Simulation summary

| Formula | Space group | Method | Mean atomic volume [Å³ per atom] |
|---|---|---|---|
| monoclinic HgK<sub>2</sub>Br<sub>2</sub>Cl<sub>2</sub> | No. 12 | DFT (LDA) | 28.9 |